[DFT (r2SCAN)] MgZnSn2As4 in I-4, In substituting for Mg, 1 in 5 (remark: doubtful): substitutional energy = 1.24 eV